Relaxed structures from a DFT study of Hf on Si's site near the interface of Hf0.5Zr0.5O2/SiO2 on Si(001)

They can include metastable forms and reference structures, such as a clean host or a free molecule. Learned potentials proposed many of the starting structures, and made any amorphous part.

A periodic cell (H4Hf17O130Si122Zr16), relaxed in r2SCAN:
289
Lattice="10.8885 0 0 0 10.8885 0 1.0861 -0.355 38.0228" pbc="T T T"
O 2.893 2.735 0.132
O 8.363 8.11 0.196
Si 4.063 3.872 0.274
Si 9.494 9.28 0.257
Si 1.627 1.743 0.415
Si 2.043 7.062 0.367
Si 4.153 9.392 0.41
Si 7.239 6.977 0.504
Si 7.546 1.813 0.563
Si 9.23 3.591 0.598
Si 0.291 8.17 1.536
Si 2.88 0.064 1.604
Si 5.72 2.808 1.647
Si 8.531 0.037 1.709
Si 3.074 5.48 1.715
Si 5.685 8.213 1.75
Si 8.364 5.397 1.798
Si 0.151 2.783 1.856
Si 4.329 1.393 2.971
Si 9.846 6.81 2.998
Si 1.59 9.545 2.996
Si 1.619 4.171 3.075
Si 4.399 6.814 3.128
Si 7.094 9.588 3.052
Si 9.84 1.306 3.192
Si 6.985 4.117 3.161
Si 5.696 0.049 4.386
Si 8.414 2.722 4.443
Si 2.996 2.755 4.38
Si 0.282 5.51 4.446
Si 2.979 8.207 4.387
Si 8.473 8.185 4.375
Si 0.325 -0.033 4.492
Si 5.713 5.486 4.537
Si 1.679 1.386 5.795
Si 7.055 1.379 5.791
Si 4.327 4.097 5.809
Si 9.806 4.105 5.78
Si 1.645 6.863 5.789
Si 7.131 6.851 5.813
Si 9.814 9.515 5.803
Si 4.359 9.558 5.767
Si 8.448 0.02 7.123
Si 0.294 2.747 7.141
Si 2.995 5.495 7.144
Si 5.743 8.213 7.147
Si 3.033 0.035 7.168
Si 5.719 2.752 7.15
Si 8.474 5.467 7.173
Si 0.293 8.18 7.174
Si 4.401 1.396 8.534
Si 9.805 1.379 8.497
Si 1.65 4.135 8.498
Si 7.09 4.097 8.517
Si 4.385 6.829 8.511
Si 9.837 6.823 8.546
Si 1.665 9.543 8.519
Si 7.122 9.565 8.512
Si 11.154 -0.003 9.849
Si 3.048 2.81 9.845
Si 5.797 0.05 9.875
Si 8.444 2.73 9.884
Si 0.306 5.461 9.898
Si 5.752 5.472 9.882
Si 3.05 8.199 9.889
Si 8.472 8.199 9.887
Si 1.657 1.409 11.086
Si 9.788 4.113 11.229
Si 1.68 6.827 11.246
Si 7.112 6.837 11.243
Si 4.478 9.56 11.216
Si 7.126 1.37 11.317
Si 4.419 4.125 11.283
Si 9.812 9.547 11.291
Si 3.092 0.13 12.395
Si 11.16 2.677 12.466
Si 3.073 5.523 12.629
Si 8.465 5.503 12.626
Si 11.208 8.179 12.616
Si 8.44 -0.033 12.726
Si 5.785 2.763 12.678
Si 5.828 8.211 12.653
Si 1.646 4.042 13.748
Si 1.803 9.628 13.711
Si 4.392 1.346 13.95
Si 9.877 1.342 13.962
Si 9.858 6.833 14.036
Si 4.398 6.936 14.035
Si 7.133 4.148 14.055
Si 7.164 9.477 14.223
Si 0.668 0.17 15.132
Si 2.72 2.509 15.117
Si 11.068 5.168 15.132
Si 8.822 2.983 15.247
Si 3.462 8.821 15.151
Si 5.249 10.439 15.226
Si 5.965 5.786 15.336
O 1.671 1.361 15.64
Si 8.38 7.831 15.635
O 9.969 4.068 15.724
O 7.16 6.77 15.875
H 0.988 5.764 16.218
O 3.114 3.32 16.468
O 11.287 10.151 16.479
H 5.458 -0.04 16.645
O 8.226 2.272 16.593
O 2.737 8.744 16.641
O 5.142 5.374 16.684
O 9.025 8.024 17.167
Si 1.437 9.316 17.427
Si 2.698 3.356 18.03
O 6.678 3.792 18.032
O 10.133 5.796 18
O 0.647 8.035 17.995
Si 7.942 2.789 18.103
Si 5.389 4.758 18.149
O 1.194 3.969 18.227
Si 10.086 7.389 18.25
O 2.705 1.855 18.597
O 9.367 3.385 18.651
O 3.963 4.165 18.685
O 1.928 10.231 18.654
Si 10.617 4.448 18.774
O 7.391 1.587 19.005
O 5.863 5.872 19.23
Si 2.008 0.721 19.495
O 11.386 1.224 19.863
O 9.821 7.613 19.866
O 6.512 10.137 19.894
Si 7.429 0.559 20.243
O 10.774 4.819 20.334
O 9.024 0.226 20.401
Si 6.397 5.622 20.74
O 2.844 0.46 20.829
O 7.797 4.855 20.931
Si 10.272 1.03 21.002
O 6.522 7.16 21.333
Hf 5.63 9.094 21.289
Si 10.274 7.631 21.421
O 5.28 4.773 21.539
O 6.902 1.16 21.638
O 2.832 5.743 21.595
O 3.781 8.219 21.62
O 9.877 2.434 21.78
O 3.249 3.043 21.765
Zr 9.564 4.463 21.844
O 1.038 7.67 21.779
Si 3.793 4.503 22.061
Si 2.61 7.237 22.178
O 9.808 8.95 22.189
O 10.875 0.345 22.34
O 9.444 6.539 22.371
Hf 3.176 1.159 22.633
O 4.792 10.509 22.584
O 7.031 9.341 22.685
O 11.3 4.799 23.167
Zr 7.362 7.365 23.309
O 2.278 10.014 23.267
Hf 6.526 0.588 23.528
O 1.569 2.059 23.509
Zr 11.268 9.483 23.457
O 4.923 1.921 23.676
O 3.723 4.666 23.735
O 2.808 7.367 23.829
Hf 10.347 1.761 23.87
O 6.76 5.391 23.89
O 8.311 1.72 23.965
O 9.04 4.265 23.967
O 5.447 7.627 24.032
Zr 4.042 9.252 24.133
Hf 1.791 3.932 24.332
Zr 10.19 5.954 24.711
O 11.226 7.822 24.705
O 10.58 -0.037 24.837
O 8.556 7.485 24.875
Zr 7.438 3.488 24.956
Hf 5.046 5.845 24.968
O 5.896 10.076 24.999
O 3.455 0.329 25.119
O 11.01 3.002 25.357
O 6.554 1.553 25.586
O 1.138 5.477 25.566
Zr 4.479 2.111 25.723
O 5.524 3.973 25.764
O 2.68 3.011 25.978
Hf 1.942 7.307 26.005
O 3.476 8.727 26.039
O 3.61 6.022 26.402
O 6.524 6.314 26.434
O 8.519 9.742 26.537
O 9.586 5.968 26.623
Zr 6.677 10.628 26.795
O 7.872 3.692 26.89
Hf 8.171 7.574 26.893
O 1.091 9.118 26.91
Hf 10.383 10.473 26.894
O 1.363 0.767 27.025
Zr 2.905 10.448 26.981
O 9.847 1.487 27.163
Hf 0.852 2.698 27.251
O 4.653 0.777 27.38
O 6.447 8.77 27.665
Zr 6.422 4.895 27.906
O 1.781 6.867 28.065
O 9.842 7.885 28.122
O 7.198 1.104 28.263
O 10.291 3.924 28.264
O 4.848 3.584 28.36
O 2.166 3.756 28.394
Hf 8.763 2.517 28.454
Zr 3.252 5.483 28.478
O 7.917 6.134 28.638
Hf 9.857 5.845 28.832
O 5.089 6.374 28.881
O 2.67 9.646 28.952
O 10.483 10.322 28.956
Zr 11.608 8.501 29.051
Zr 5.526 1.851 29.251
O 11.715 1.878 29.465
O 7.199 3.476 29.469
Hf 5.683 8.292 29.475
O 5.311 10.43 29.728
O 3.64 1.474 29.936
O 10.998 6.916 30.199
O 9.163 1.884 30.349
Hf 2.294 2.962 30.282
O 2.863 5.091 30.407
O 7.291 8.168 30.474
Hf 3.509 10.329 30.589
Zr 10.802 0.497 30.682
O 9.474 4.677 30.813
O 4.324 8.443 30.979
O 11.721 9.362 30.972
O 5.763 2.508 31.309
Zr 7.839 3.252 31.485
O 1.905 0.859 31.697
O 0.989 3.702 31.716
Si 10.511 4.511 32.033
Si 7.643 8.419 32.029
O 3.438 3.368 32.149
O 7.024 4.97 32.169
Hf 11.103 7.865 32.23
O 2.336 7.221 32.345
O 9.113 7.878 32.291
O 9.814 0.14 32.406
O 7.402 9.976 32.374
Zr 2.459 5.19 32.536
Si 4.773 2.599 32.602
O 7.716 1.723 32.737
O 11.156 5.821 32.712
O 3.163 9.841 32.778
O 6.448 7.623 32.885
Si 8.327 0.263 33.025
O 4.219 1.121 32.998
Hf 4.008 7.96 33.044
Si 2.707 0.48 33.082
O 9.718 3.591 33.148
O 4.686 5.961 33.054
Si 6.333 5.965 33.206
O 5.399 3.327 33.923
O 11.165 8.719 34.016
O 1.899 0.782 34.414
O 2.388 5.224 34.503
O 8.178 0.066 34.644
O 7.155 5.85 34.612
Si 9.953 3.442 34.806
O 3.363 7.645 34.904
O 11.48 2.888 35.153
O 8.764 2.508 35.338
O 9.231 7.478 35.334
O 3.455 2.573 35.416
O 9.608 4.916 35.364
Si 1.933 1.968 35.532
Si 5.083 2.825 35.46
Si 2.407 6.475 35.533
Si 10.728 8.149 35.452
O 6.165 1.597 35.629
Si 8.464 6.068 35.567
Si 7.773 1.256 35.66
O 11.786 6.986 35.836
O 5.431 3.848 36.686
O 10.804 9.249 36.678
O 1.87 1.288 37.004
O 2.87 5.915 36.989
O 7.871 6.005 37.079
O 8.149 0.801 37.156
H 5.893 9.603 37.222
H 10.804 3.669 37.295
O 4.165 7.895 37.951

A periodic cell (H8Hf35O260Si243Zr32), relaxed in HSE06:
578
Lattice="10.8885 10.8885 0 -10.8885 10.8885 0 1.0861 -0.355 38.0228" pbc="T T T"
O -2.553 8.107 0.217
O -8.026 13.611 0.159
O 2.859 13.609 0.155
O -2.556 18.993 0.221
Si -1.419 9.268 0.268
Si -6.853 14.74 0.294
Si 4.031 14.739 0.294
Si -1.421 20.154 0.276
Si 1.602 1.726 0.428
Si 2.019 7.061 0.38
Si -6.77 9.387 0.436
Si 4.123 9.392 0.441
Si 1.599 12.613 0.421
Si 2.013 17.945 0.385
Si -3.674 6.972 0.511
Si -3.677 17.858 0.513
Si -1.7 3.571 0.628
Si -3.376 12.686 0.585
Si 7.511 12.684 0.589
Si -1.701 14.463 0.626
Si 0.257 8.155 1.551
Si -8.046 10.943 1.629
Si 2.841 10.946 1.629
Si 0.255 19.042 1.558
Si 3.036 5.464 1.723
Si -2.396 10.906 1.721
Si 8.491 10.905 1.727
Si -5.207 13.675 1.669
Si 5.679 13.675 1.669
Si 3.034 16.35 1.726
Si -2.563 5.386 1.811
Si -5.239 8.195 1.759
Si 5.649 8.195 1.764
Si -2.564 16.275 1.815
Si 0.115 2.764 1.866
Si 0.113 13.652 1.862
Si -1.083 6.796 3.001
Si -9.344 9.537 3.007
Si 1.544 9.536 3.006
Si -6.602 12.269 2.986
Si 4.285 12.27 2.988
Si -1.085 17.684 3.007
Si 1.575 4.16 3.077
Si -6.532 6.8 3.132
Si 4.355 6.799 3.135
Si -3.839 9.572 3.056
Si 7.05 9.572 3.063
Si 1.573 15.046 3.077
Si -1.089 1.292 3.2
Si -3.949 4.11 3.166
Si -1.091 12.18 3.197
Si -3.95 14.996 3.168
Si -2.521 2.711 4.442
Si 0.232 5.494 4.447
Si -7.957 8.194 4.39
Si -2.463 8.168 4.376
Si 2.929 8.193 4.392
Si -5.239 10.92 4.391
Si 5.647 10.921 4.394
Si -7.941 13.631 4.386
Si -2.522 13.598 4.443
Si 2.946 13.632 4.388
Si 0.232 16.38 4.45
Si -2.462 19.056 4.384
Si -5.227 5.472 4.542
Si -10.611 10.84 4.502
Si 0.275 10.839 4.5
Si -5.228 16.358 4.545
Si -1.135 4.095 5.777
Si 4.273 4.082 5.812
Si -3.809 6.838 5.808
Si 1.589 6.848 5.787
Si -6.58 9.545 5.765
Si -1.13 9.499 5.801
Si 4.305 9.545 5.767
Si -9.261 12.263 5.795
Si -3.886 12.253 5.787
Si 1.625 12.261 5.794
Si 7.004 12.257 5.787
Si -1.136 14.98 5.779
Si 4.275 14.974 5.809
Si -3.811 17.724 5.813
Si 1.593 17.737 5.785
Si -1.126 20.39 5.804
Si 0.237 2.734 7.136
Si 2.934 5.477 7.142
Si -5.201 8.197 7.142
Si 5.684 8.195 7.144
Si -2.5 10.889 7.119
Si 8.391 10.894 7.119
Si -5.227 13.619 7.148
Si 0.236 13.619 7.138
Si 5.665 13.627 7.146
Si 2.939 16.369 7.141
Si -2.472 5.455 7.169
Si 0.231 8.163 7.172
Si -7.91 10.909 7.165
Si 2.974 10.909 7.166
Si -2.472 16.338 7.172
Si 0.238 19.052 7.172
Si -1.145 1.372 8.483
Si -3.859 4.09 8.507
Si 1.586 4.119 8.495
Si -6.561 6.816 8.499
Si -1.119 6.811 8.542
Si 4.321 6.812 8.498
Si -9.283 9.532 8.508
Si -3.831 9.549 8.507
Si 1.597 9.531 8.507
Si 7.058 9.551 8.501
Si -6.549 12.268 8.532
Si -1.146 12.251 8.483
Si 4.342 12.273 8.523
Si -3.86 14.967 8.506
Si 1.59 15.009 8.488
Si -1.112 17.698 8.537
Si 0.202 -0.012 9.83
Si 2.977 2.788 9.844
Si 0.197 10.873 9.839
Si 2.988 13.686 9.833
Si -2.506 2.723 9.869
Si 0.237 5.448 9.891
Si 5.677 5.444 9.865
Si -5.201 5.46 9.874
Si -7.898 8.186 9.872
Si -2.49 8.184 9.886
Si 2.98 8.184 9.868
Si 8.4 8.181 9.875
Si -5.161 10.915 9.875
Si 5.731 10.924 9.864
Si -2.51 13.594 9.869
Si 0.244 16.334 9.886
Si 1.585 1.388 11.084
Si 1.598 12.282 11.064
Si -1.168 4.102 11.217
Si -3.857 6.828 11.24
Si 1.613 6.82 11.226
Si 7.03 6.812 11.211
Si -6.486 9.538 11.212
Si 4.399 9.542 11.188
Si -1.164 14.976 11.198
Si 1.622 17.707 11.223
Si 4.348 4.101 11.276
Si -1.152 9.54 11.279
Si 9.74 9.544 11.258
Si -3.831 12.24 11.303
Si 7.057 12.258 11.29
Si 4.352 15.004 11.271
Si -7.883 10.982 12.397
Si 3.023 11.001 12.379
Si 0.221 13.555 12.435
Si 0.2 2.664 12.454
Si -2.499 5.492 12.608
Si 2.993 5.508 12.607
Si 0.257 8.179 12.592
Si 5.73 8.183 12.613
Si -2.514 16.347 12.576
Si 3.008 16.408 12.616
Si 0.248 19.061 12.569
Si -5.15 8.196 12.66
Si -2.525 10.845 12.723
Si 8.369 10.86 12.689
Si -5.184 13.611 12.671
Si 5.719 13.643 12.664
Si 1.574 4.032 13.733
Si -9.189 9.608 13.715
Si 1.731 9.624 13.703
Si 1.578 14.934 13.725
Si -6.584 12.196 13.946
Si -1.055 12.219 13.919
Si 4.319 12.227 13.924
Si 9.794 12.229 13.944
Si -1.125 17.706 13.929
Si -3.835 4.146 14.042
Si -1.099 6.835 13.988
Si 4.302 6.918 14.014
Si -3.834 14.998 14.027
Si -6.587 6.93 14.051
Si 7.057 9.478 14.129
Si -3.827 9.476 14.215
Si 0.571 0.171 15.128
Si 2.641 2.492 15.104
Si 0.1 5.174 15.097
Si 3.372 8.801 15.145
Si 0.62 11.079 15.125
Si 2.666 13.415 15.098
Si 0.085 16.077 15.068
Si -2.142 2.989 15.233
Si -7.595 8.768 15.2
Si -5.769 10.393 15.248
Si 5.167 10.423 15.191
Si -2.112 13.852 15.199
Si -4.982 5.794 15.336
Si 5.883 5.757 15.293
Si 8.265 7.839 15.462
O 1.576 1.362 15.612
Si -2.566 7.844 15.58
O 1.611 12.279 15.622
O -1.005 4.088 15.687
O 7.08 6.763 15.747
O -1.005 14.978 15.666
O -3.765 6.771 15.819
H 0.897 5.773 16.188
H 0.864 16.701 16.159
O 3.102 14.224 16.438
O 3.056 3.281 16.458
O 0.358 10.197 16.487
O -2.629 13.083 16.545
O 0.283 21.076 16.486
O 2.631 8.711 16.627
H 5.427 10.824 16.603
O 8.173 13.175 16.59
O 2.472 19.496 16.641
O 5.137 5.378 16.689
H -5.518 10.827 16.652
O 5.155 16.318 16.733
O -1.981 18.971 16.959
O -1.908 8.039 17.1
Si 1.388 9.366 17.442
Si 1.264 20.221 17.473
O -4.294 14.506 17.881
Si 2.664 3.345 18.026
O -0.74 5.87 18.044
Si -2.937 13.643 18.032
Si 2.677 14.309 17.996
O -0.821 16.811 18
O 0.541 8.17 18.106
Si 7.922 13.695 18.104
O 6.62 14.649 18.053
O 1.159 14.916 18.133
Si -5.501 15.554 18.108
O 1.166 3.974 18.215
Si 5.38 15.671 18.186
Si -1.105 18.394 18.207
O 0.329 19.135 18.212
Si -0.897 7.461 18.253
O -1.559 14.369 18.524
O -1.548 3.446 18.6
O 3.935 4.161 18.642
O -8.948 10.27 18.584
O 1.974 10.311 18.606
O -8.163 12.756 18.645
O 2.771 12.826 18.612
O 3.912 15.146 18.665
Si -0.31 15.42 18.67
Si -0.287 4.483 18.77
O -3.371 12.476 19.031
O 7.424 12.49 19.034
O 5.992 5.639 19.25
O -4.986 5.827 19.315
Si -8.84 11.587 19.512
Si 2.106 11.658 19.483
O -1.887 18.626 19.635
O -1.34 7.722 19.825
O 0.562 1.238 19.908
O -4.155 10.126 19.935
O 6.639 10.114 19.908
O 0.626 12.223 19.871
O -0.118 15.699 20.245
O -0.12 4.801 20.338
Si -3.287 11.459 20.269
Si 7.504 11.451 20.255
O -1.684 11.186 20.433
O 9.098 11.17 20.427
Si -4.39 5.541 20.799
O -8.016 11.224 20.833
O 2.915 11.332 20.834
Si -4.497 16.178 20.78
O -2.99 4.78 20.962
Si -0.446 11.999 21.027
Si -0.524 1.029 21.061
O 4.05 8.219 21.064
O -3.04 15.542 21.076
Hf 5.904 8.861 21.219
Si -1.731 18.942 21.228
Hf -5.054 9.084 21.337
O -4.29 7.073 21.417
Si -0.838 7.741 21.366
O -5.577 15.174 21.426
O 3.006 5.562 21.514
O 6.359 6.75 21.491
O -0.532 19.885 21.547
O 0.791 7.804 21.565
O 5.442 15.493 21.595
O -3.798 12.037 21.679
O 7.012 12.01 21.681
O 3.362 13.864 21.71
O 3.105 16.603 21.716
O 3.147 2.867 21.769
Zr -1.164 15.463 21.832
O -0.902 2.418 21.884
Zr -1.229 4.463 21.906
O -0.823 13.37 21.869
Si 3.824 4.271 22.027
O 7.817 8.635 22.023
Hf 2.676 7.382 22.087
O -6.753 8.178 22.051
Si 3.954 15.282 22.123
O -1.57 17.553 22.131
O 1.496 18.585 22.2
O -1.507 6.569 22.318
O -1.206 9.013 22.283
O 0.219 11.227 22.301
O 10.983 11.186 22.371
Si 2.94 18.037 22.452
O 5.24 10.185 22.615
O -5.949 10.556 22.599
Hf 3.218 12.083 22.616
Hf -7.685 11.922 22.658
O -3.783 9.251 22.757
O 0.467 4.866 23.193
O 2.479 9.45 23.151
Zr 0.622 20.13 23.153
Zr 7.511 6.693 23.335
O 0.375 15.694 23.262
Zr -3.453 7.279 23.396
Zr 0.422 9.417 23.355
O -8.435 9.971 23.36
Hf -4.322 11.598 23.547
O 1.68 12.975 23.523
O 1.618 1.975 23.615
Hf 6.599 11.632 23.586
O 4.946 12.766 23.609
O 3.724 4.503 23.715
O -5.944 12.829 23.674
O 3.8 15.357 23.797
O -4.468 15.932 23.815
O -4.182 5.359 23.925
Hf -0.425 12.598 23.894
Hf -0.436 1.584 23.952
O -1.845 4.482 24.047
O 5.762 7.615 24.015
O 8.38 12.729 24.033
O -2.435 12.887 24.005
O -2.082 15.79 23.958
O 3.303 7.186 24.094
O 3.229 17.992 24.12
Zr -6.615 9.254 24.199
Hf 1.798 3.873 24.345
O -5.191 7.679 24.341
Zr 4.34 9.188 24.266
Hf 1.82 14.86 24.423
O 0.572 7.774 24.578
O 0.525 18.723 24.739
Zr -0.593 5.977 24.77
O 10.63 10.684 24.804
O -0.236 10.776 24.777
Zr -0.57 16.972 24.802
O -2.249 18.379 24.827
Hf 4.923 5.875 24.917
O -2.192 7.47 24.918
O 6.149 10.117 24.968
O -4.867 10.172 25.001
O 3.524 11.146 24.986
Zr -3.447 14.484 24.996
Zr 7.506 14.484 25.024
Hf 5.032 16.769 25.02
O -7.313 11.221 25.164
O 0.134 13.906 25.342
O 0.135 3.002 25.364
O 1.243 5.48 25.598
O -4.269 12.518 25.553
O 6.552 12.515 25.583
Zr -6.377 13.041 25.709
Zr 4.515 13.048 25.685
O 1.245 16.379 25.653
O 5.543 14.86 25.806
O -5.362 14.886 25.891
O 2.706 3.007 26.013
Hf 2.096 7.297 26.032
O 2.693 13.875 26.012
O -7.29 8.776 26.103
Hf 2.093 18.224 26.091
O 3.651 8.76 26.157
O 6.591 6.301 26.319
O 3.687 5.983 26.508
O -4.273 6.279 26.48
O -2.315 9.781 26.545
O 3.71 16.885 26.549
O 8.562 9.771 26.574
O -1.19 5.999 26.686
O -1.222 16.904 26.66
Hf 8.204 7.599 26.835
Hf 10.476 10.45 26.838
Zr -4.138 10.672 26.818
Zr 6.77 10.654 26.832
Hf -2.656 7.586 26.919
O 1.162 9.116 26.869
Hf -0.436 10.486 26.884
O 1.393 11.67 26.945
O -2.978 14.648 26.913
O 1.405 0.771 26.987
O -2.984 3.729 26.952
Zr -7.918 10.485 27.001
Zr 2.946 10.481 26.961
O 1.199 20.01 26.962
O -0.998 12.388 27.169
O 9.884 12.353 27.161
Hf 0.893 2.7 27.269
O 4.64 11.739 27.315
Hf 0.883 13.602 27.305
O -6.175 11.752 27.39
O 6.484 8.8 27.632
O -4.376 8.817 27.665
Zr -4.469 15.834 27.86
Zr 6.475 15.833 27.984
O 1.885 6.916 28.098
O -0.992 7.921 28.142
O 1.896 17.804 28.143
O -0.999 18.807 28.109
O -0.562 3.918 28.282
O -3.663 12.042 28.256
O 7.202 12.036 28.261
O -0.567 14.844 28.269
O 2.177 3.787 28.428
Hf -2.1 13.442 28.446
O 2.201 14.68 28.426
Zr 3.305 5.484 28.548
Hf 8.815 13.402 28.458
O 4.889 14.546 28.456
O -6.027 14.564 28.464
Zr 3.321 16.39 28.565
O -2.97 17.079 28.579
O -2.905 6.166 28.673
Hf -0.971 5.852 28.843
Hf -1.032 16.781 28.829
O -5.733 6.413 28.946
O 5.136 6.418 28.878
O 2.678 9.733 28.927
O -0.332 10.341 28.926
O 10.55 10.334 28.945
Zr 0.772 8.51 29.039
O -8.179 9.713 28.987
Zr 0.756 19.414 29.064
Zr -5.337 12.803 29.247
Zr 5.557 12.802 29.267
O 0.883 12.771 29.428
O 0.87 1.876 29.463
Hf 5.729 8.323 29.455
Hf -5.156 8.35 29.485
O -3.661 14.384 29.469
O 7.248 14.363 29.497
O -5.531 10.467 29.715
O 5.332 10.454 29.661
O 3.695 12.4 29.95
O -7.197 12.403 29.951
O 0.171 6.926 30.19
O 0.113 17.825 30.194
Hf 2.317 2.971 30.304
O -1.676 12.788 30.325
O 9.2 12.767 30.346
Hf 2.324 13.866 30.305
O 2.893 5.096 30.452
O -3.548 8.225 30.474
O 7.326 8.215 30.471
O 2.899 15.97 30.467
Hf -7.316 10.374 30.607
Hf 3.552 10.36 30.567
Zr -0.058 11.396 30.653
Zr 10.831 11.378 30.663
O -1.373 4.667 30.843
O -1.402 15.566 30.836
O -6.506 8.49 30.999
O 4.364 8.484 30.957
O 0.845 9.371 30.95
O 0.829 20.252 30.981
O -5.094 13.411 31.321
O 5.793 13.411 31.325
Zr 7.882 14.145 31.495
Zr -3.028 14.155 31.474
O 1.933 0.859 31.689
O 1.026 3.707 31.746
O 1.926 11.761 31.672
O 1.007 14.592 31.722
Si -3.198 8.429 32.032
Si 7.67 8.432 32.029
Si -0.357 15.4 32.046
Si -0.339 4.513 32.063
O 3.463 3.378 32.167
O -3.837 4.953 32.186
Hf 0.252 7.875 32.225
O 3.452 14.259 32.178
O -3.845 15.848 32.187
Hf 0.228 18.758 32.235
O 2.373 7.225 32.34
O -1.734 7.876 32.274
O 2.364 18.106 32.347
O -1.76 18.762 32.293
O -3.442 9.976 32.405
O 7.428 9.98 32.398
O -1.041 11.034 32.365
O 9.839 11.022 32.383
Zr 2.489 5.197 32.554
Si -6.094 13.491 32.606
Si 4.792 13.491 32.611
Zr 2.471 16.082 32.559
O 0.312 5.831 32.712
O -3.119 12.62 32.707
O 7.762 12.615 32.727
O 0.303 16.71 32.705
O -7.711 9.847 32.787
O 3.174 9.852 32.751
O -4.39 7.617 32.868
O 6.471 7.624 32.864
Hf -6.86 7.964 33.047
Hf 4.036 7.974 33.032
Si -2.513 11.166 33.015
Si 8.368 11.157 33.024
O -6.654 12.007 32.975
O 4.235 12.006 32.976
O 4.713 5.976 33.054
Si -8.168 11.371 33.081
Si 2.72 11.376 33.062
O 4.723 16.866 33.064
O -1.129 3.602 33.181
Si -4.52 5.97 33.205
Si 6.357 5.972 33.205
O -1.134 14.491 33.173
O -5.482 14.202 33.939
O 5.406 14.202 33.941
O 0.28 8.725 34.016
O 0.271 19.607 34.025
O 1.907 0.795 34.404
O 1.907 11.684 34.387
O 2.424 5.247 34.509
O 2.414 16.13 34.514
O -3.706 5.857 34.613
O 7.172 5.869 34.613
O -2.652 10.984 34.635
O 8.22 10.97 34.643
Si -0.911 3.445 34.837
Si -0.915 14.339 34.827
O 3.4 7.663 34.893
O 3.388 18.543 34.91
O 0.612 2.89 35.187
O 0.608 13.777 35.178
O -1.634 7.47 35.342
O 3.472 2.544 35.43
O -1.268 4.914 35.395
O -2.107 13.409 35.353
O 3.469 13.431 35.426
O 8.787 13.397 35.355
O -1.273 15.809 35.383
O -1.644 18.363 35.352
Si 1.946 1.956 35.544
Si 2.44 6.501 35.53
Si -0.145 8.154 35.454
Si 1.943 12.841 35.534
Si -5.793 13.691 35.471
Si 5.093 13.691 35.473
Si 2.428 17.381 35.54
Si -0.152 19.04 35.464
Si -2.409 6.069 35.579
O -4.699 12.475 35.619
O 6.187 12.477 35.625
Si -2.417 16.96 35.579
Si 7.796 12.145 35.666
Si -3.089 12.151 35.661
O 0.933 7.012 35.825
O 0.92 17.891 35.834
O -0.092 9.236 36.694
O -5.461 14.698 36.711
O 5.422 14.7 36.712
O -0.092 20.123 36.702
O 1.874 1.26 37.005
O 2.88 5.936 36.988
O 1.873 12.145 36.996
O 2.866 16.814 36.998
O -3.024 6.013 37.079
O -3.027 16.896 37.081
H -5.039 9.602 37.247
O -2.74 11.696 37.16
O 8.146 11.693 37.165
H -0.138 3.639 37.32
H 5.858 9.608 37.254
H -0.141 14.535 37.318
O -6.767 7.9 37.987
O 4.127 7.906 37.986
